DFT-r2SCAN predicts that a substitutional tin impurity at the bismuth site in Sc4ZrNi2Bi [Fmmm] (1 in every 4 substituted) has a lattice constant a of 9.822 Å, a lattice parameter b of 9.828 Å, a unit-cell edge length c of 13.52 Å, an average distance from the dopant site to its 10 nearest neighbors of 3.089 Å and a relative change in volume per atom of -0.420 %.
PET-OMat-S (machine-learned potential) gives a substitutional rhenium impurity at the titanium site in Ti4Co7Ge6 [Im-3m] (1 in every 8 substituted) a substitution energy E_sub of 2.76 eV.
BEEF-vdW gives a neutral Li interstitial in Ba3ZrCr2O9 [P-3m1] (30-atom cell) a DOS within ~0.4 eV of EF of 0.329 states/eV per atom, a spin polarization near EF of 99.97 %, a net μ_spin per cell of 9 Bohr magnetons and a highest spin magnetic moment among all atomic sites of 2.200 Bohr magnetons.
PET-MAD-S 1.6 (machine-learned potential) predicts that the (001) facet of yttrium disulfide (YS2) [P21/c] (11.6 Å thick film) has a surface energy of 0.81 J/m2.
DFT-r2SCAN gives the (010) facet of Ca3Pd2Sn3 [C2/m] (4.6 Å thick film) (remark: doubtful) a DOS within ~0.2 eV of EF of 0.381 states/eV per atom.
DFT-r2SCAN gives NbV2Ga2 [C2/m] an atomic volume of 14.9 A^3/atom.
SOGGA gives the (110) facet of NiAu4Zn3 [P4/mmm] (11.1 Å thick film) a DOS within ~0.2 eV of EF of 0.401 states/eV per atom.
DFT-r2SCAN predicts that the (10-11) facet of Cu7Al6 [R-3m] (4.1 Å thick film) has a DOS within ~0.2 eV of EF of 0.440 states/eV per atom.
DFT-PBEsol predicts that AgSnMnTe3 [P21/m] has a wavenumber of the lowest-lying optical phonon at the Brillouin zone centre (negative if imaginary) of 26.57 cm-1.
DFT-HSE06 gives a neutral vacancy on the oxygen sublattice (site 3 of 4) in Mg4SnSiO8 [P3m1] (supercell of 42 atoms) a calculated largest energy gap near the Fermi level of 3.124 eV and a calculated occupied-unoccupied gap of 3.124 eV.
mBEEF predicts that a neutral vacancy on the barium sublattice in BaRh2B2 [I4/mmm] (pure-element reservoirs, 25-atom supercell) (remark: doubtful: it includes the strain energy of another functional's geometry) has a ΔEf of 2.47 eV.
DFT-r2SCAN gives Sr4Au2N [I4/mmm] a DOS within ~0.2 eV of EF of 0.450 states/eV per atom.
DFT-r2SCAN predicts that a neutral vacancy on the gallium sublattice (site 4 of 5) in In3Ga5N8 [Pm] (supercell of 32 atoms) has a net μ_spin per cell of 3 Bohr magnetons and a highest spin magnetic moment among all atomic sites of 0.667 Bohr magnetons.
DFT (LDA) gives the (010) facet of SrW2O6 [C2/m] (13.2 Å thick film) a VBM depth below vacuum of 6.30 eV.
DFT-r2SCAN gives LaFeSi [P4/nmm] an atomic volume of 20.1 A^3/atom.
MACE-MPA-0 (machine-learned potential) predicts that KRb2SnPbCl8 [P-1] has an E_form of -1.57 eV/atom.
DFT (LDA) predicts that a neutral In vacancy (next to 4 P) in In2Ga3P4As [Cm] (30-atom cell, from the pure elements) (remark: doubtful: it includes the strain energy of another functional's geometry) has a ΔEf of 4.02 eV.
DFT (LDA) gives Pt9Pd2Au [P4/mmm] a DOS within ~0.4 eV of EF of 1.507 states/eV per atom.
vdW-DF3-opt1 gives a neutral Ir vacancy (site 3 of 4) in ZrTa3Ir4Si4 [Pm] (24-atom cell) a DOS within ~0.4 eV of EF of 0.450 states/eV per atom.
DFT-PBEsol gives the (11-20) surface of Ca2Au2PSb [P3m1] (8.9 Å film) an average nearest-neighbor distance of 2.652 Å, a film thickness (nucleus to nucleus) of 8.099 Å and a separation of the closest pair of atoms of 2.430 Å.
SevenNet-l3i5 (machine-learned potential) predicts that Cs3KAg4F12 [P422] has a bulk modulus B0 of 23 GPa.
DFT-HSE06 gives the (010) surface of Ca6Zn5Ga [Cmmm] (15.3 Å film) a work function Φ of 3.07 eV.
PET-MAD-S 1.6 (machine-learned potential) gives PtCu3 [Pm-3m] an atomic volume of 12.5 A^3/atom.
DFT-PBEsol gives a substitutional oxygen impurity at the fluorine site in LaInF6 [Fm-3m] (1 in every 24 substituted) a substitution energy E_sub of 4.17 eV.